Calculated properties

* cyclo[CCHCHCH(O)CHCH]* + O* → cyclo[CCCHCH(O)CHCH]* + OH* on Ru(10$\bar{1}$5): optB88-vdW//rev-vdW-DF2 (remark: the same calculation in rev-vdW-DF2 missed its lab check) activation energy relative to the separately adsorbed reactants 1.66 eV
* the reaction Al(CH3)3* + RhCl(PF3)2* → Al(CH3)3Cl* + Rh(PF3)2* on Al/Rh-terminated RhAl(110): r2SCAN+rVV10//rev-vdW-DF2 (remark: the same calculation in rev-vdW-DF2 missed its lab check; only an estimate, as no saddle converged) activation energy relative to the separately adsorbed reactants 0.03 eV
* the reaction AlH2* + NiCl2* → AlH2Cl* + NiCl* on Al/Ni-terminated NiAl(110): RPBE//rev-vdW-DF2 (remark: the saddle is only one stage's, and another may be higher; DFT didn't follow the whole path) activation energy relative to the separately adsorbed reactants 0.21 eV
* IrCl3 + Al → IrCl2 + AlCl reaction with all species adsorbed on Ir(111): RPBE//rev-vdW-DF2 (remark: a lower minimum lies just before the saddle; the top lies below the separated reactants or products) activation energy relative to the separately adsorbed reactants -0.40 eV
* surface reaction MoOCl$_4$* + SiCl$_3$* ⟶ MoOCl$_3$* + SiCl$_4$* on the Si-terminated tetragonal MoSi$_2$(112) slab: optB88-vdW//rev-vdW-DF2 (remark: the same calculation in rev-vdW-DF2 missed its lab check; the surface itself rearranges; a lower path, on which other bonds change too, may exist; a much lower path may exist; further bonds break past the saddle) activation energy relative to the separately adsorbed reactants 1.86 eV
* step in which adsorbed CH$_3$C(O)CHC(CH$_2$)O and adsorbed O react to give adsorbed CH$_2$C(O)CHC(CH$_2$)O and adsorbed OH on Ni(111): rev-vdW-DF2 (remark: this method missed its lab check; the barrier may be too low, as DFT didn't follow the whole path) activation energy relative to the separately adsorbed reactants 0.99 eV
* step in which adsorbed CH$_3$CH and adsorbed O react to give adsorbed CH$_3$C and adsorbed OH on Rh(211): rev-vdW-DF2 (remark: this method missed its lab check) activation energy relative to the separately adsorbed reactants 1.20 eV
* reaction Cu(hfac)* + H* → Cu* + Hhfac* on Cu(111), Hhfac: hexafluoroacetylacetone (enol), hfac: hexafluoroacetylacetonate: r2SCAN+rVV10//rev-vdW-DF2 (remark: the same calculation in rev-vdW-DF2 missed its lab check; the saddle has no imaginary mode on a rigid slab; the saddle is only one stage's, and another may be higher; DFT didn't follow the whole path) activation energy relative to the separately adsorbed reactants 1.10 eV
* the reaction Mo(PhEt)2* + O* → Mo(cyclo[C(CHCH3)CHCHCHCHCH])(PhEt)* + OH* on Mo(110) precovered with 9.1 O per nm², 1.75 nm² cell, PhEt: ethylbenzene: optB88-vdW//rev-vdW-DF2 (remark: the same calculation in rev-vdW-DF2 missed its lab check on clean surfaces' barriers; includes a transfer of charge that depends on the cell, and is probably overstated) activation energy relative to the separately adsorbed reactants 2.42 eV
* TaCl$_5$* + H* → TaCl$_4$* + HCl* on the N-terminated ε-TaN(10$\bar{1}$1) surface: r2SCAN+rVV10//rev-vdW-DF2 (remark: the same calculation in rev-vdW-DF2 missed its lab check; a much lower path may exist; probably too high; only an estimate, as no saddle converged; a reactant or product has no intact minimum) activation energy relative to the separately adsorbed reactants 2.35 eV
* *AlI$_2$ + *CuCl → *AlClI$_2$ + *Cu on Al-terminated θ-phase CuAl$_2$(001): rev-vdW-DF2 (remark: this method missed its lab check) activation energy relative to the separately adsorbed reactants 0.26 eV
* reaction TiF$_2$* + H* → TiF* + HF* on Al-terminated γ-TiAl(110): r2SCAN+rVV10//rev-vdW-DF2 (remark: the same calculation in rev-vdW-DF2 missed its lab check; the energy of spin polarization is rev-vdW-DF2's; the saddle is only one stage's, and another may be higher; DFT didn't follow the whole path; the slab's lower magnetic state isn't used) activation energy relative to the separately adsorbed reactants 2.96 eV
* cyclo[CCHCH(O)CHCHCH]* + O* → cyclo[CCH(O)CHCCHCH]* + OH* on W(110): r2SCAN+rVV10//rev-vdW-DF2 (remark: the same calculation in rev-vdW-DF2 missed its lab check) activation energy relative to the separately adsorbed reactants 2.20 eV
* the reaction Co(Cp)* + O* → Co(cyclo[CCHCHCHCH])* + OH* on Co(0001): r2SCAN+rVV10//rev-vdW-DF2 (remark: the same calculation in rev-vdW-DF2 missed its lab check) activation energy relative to the separately adsorbed reactants 1.01 eV
* elementary step TiCl$_4$* + AlI$_2$* → AlClI$_2$* + TiCl$_3$* on Al-terminated Al$_3$Ti(110): RPBE//rev-vdW-DF2 (remark: the saddle has no imaginary mode on a rigid slab; the program warned about an electronic state) activation energy relative to the separately adsorbed reactants 0.55 eV
* the reaction Ta(N(CH3)2)* + H* → Ta* + HN(CH3)2* on Si-terminated TaSi2(10-12): RPBE//rev-vdW-DF2 (remark: the saddle is only one stage's, and another may be higher; DFT didn't follow the whole path) activation energy relative to the separately adsorbed reactants 1.82 eV
* surface step SiCH3* + H* → CH4* + Si* over Si-terminated CoSi2(111): optB88-vdW//rev-vdW-DF2 (remark: the same calculation in rev-vdW-DF2 missed its lab check) activation energy relative to the separately adsorbed reactants 2.41 eV
* H$_2$O* + O* → 2 OH* on the N/Ti-terminated TiN(100) surface: rev-vdW-DF2 (remark: this method missed its lab check; a lower minimum lies just before the saddle; the top lies below the separated reactants or products) activation energy relative to the separately adsorbed reactants -0.60 eV
* NH$_3$* + O* -> NH$_2$* + OH* on Al/Sc-terminated Al$_3$Sc (111): RPBE//rev-vdW-DF2 activation energy relative to the separately adsorbed reactants 1.37 eV
* reaction Ti(N(CH3)2)2* + H* → Ti(N(CH3)2)* + HN(CH3)2* on Si-terminated C49-TiSi2(021) (axes a < c < b): RPBE//rev-vdW-DF2 (remark: the saddle is only one stage's, and another may be higher; DFT didn't follow the whole path) activation energy relative to the separately adsorbed reactants 1.35 eV